Calculations on Co2NiAl(100) (I4/mmm) (3.5 Å thin film) with PBE yield a WF of 4.5 eV.

With AM05, we obtain for the (100) surface of Y2AlSnGe2 (C2/m) (20.8 Å film) a WF of 2.5 eV.